First-principles data

## Ba2Cu2ZnO2S2 (I4/mmm)
PBEsol results
shear modulus (Hill average): 45.40 GPa
Young's modulus (Hill average): 115.5 GPa
elastic constant C11: 159.5 GPa
elastic constant C12: 73.60 GPa
elastic constant C13: 54.43 GPa

## iron aluminum boride (Fe3Al2B2) (Cmmm)
MACE-MPA-0 (machine-learned potential) results
shear modulus (Hill average): 118.1 GPa
Young's modulus (Hill average): 289.7 GPa
Poisson's ratio (Hill average): 0.226
longitudinal speed of sound in a polycrystal: 7.458 km/s
transverse speed of sound in a polycrystal: 4.437 km/s
elastic Debye temperature: 687.9 K

## CaIn2GeO6 (R-3)
r2SCAN results
shear modulus (Hill average): 63.47 GPa
Young's modulus (Hill average): 158.9 GPa
elastic constant C11: 287.6 GPa
elastic constant C12: 108.8 GPa
elastic constant C13: 41.57 GPa

## Cs2Ag2ZrSe4 (C222)
SevenNet-0+D3(BJ) (machine-learned potential) results
shear modulus (Hill average): 10.60 GPa
Young's modulus (Hill average): 27.55 GPa
Poisson's ratio (Hill average): 0.300
longitudinal speed of sound in a polycrystal: 2.654 km/s
transverse speed of sound in a polycrystal: 1.419 km/s
elastic Debye temperature: 150.0 K

## Cs2CdClI3 (Immm)
PET-OMat-S (machine-learned potential) results
shear modulus (Hill average): 6.28 GPa
Young's modulus (Hill average): 15.97 GPa
Poisson's ratio (Hill average): 0.272
longitudinal speed of sound in a polycrystal: 2.207 km/s
transverse speed of sound in a polycrystal: 1.236 km/s
elastic Debye temperature: 114.4 K

## intermetallic BaAu2 (P6/mmm), at the lattice parameters of BaGe2
MACE-MPA-0 (machine-learned potential) results
shear modulus (Hill average): 8.77 GPa
Young's modulus (Hill average): 24.96 GPa
elastic constant C11: 105.7 GPa
elastic constant C12: 101.2 GPa
elastic constant C13: 26.36 GPa
elastic constant C33: 50.75 GPa

## intermetallic Co6Ni2AgAl6 (Fmmm)
PET-OMat-S (machine-learned potential) results
shear modulus (Hill average): 52.19 GPa
Young's modulus (Hill average): 140.4 GPa
Poisson's ratio (Hill average): 0.345
longitudinal speed of sound in a polycrystal: 5.769 km/s
transverse speed of sound in a polycrystal: 2.803 km/s
elastic Debye temperature: 405.7 K

## cadmium titanium nitride (CdTiN2) (Pna21)
PET-OMat-S (machine-learned potential) results
shear modulus (Hill average): 42.91 GPa
Young's modulus (Hill average): 116.3 GPa
Poisson's ratio (Hill average): 0.355
longitudinal speed of sound in a polycrystal: 5.901 km/s
transverse speed of sound in a polycrystal: 2.799 km/s
elastic Debye temperature: 386.5 K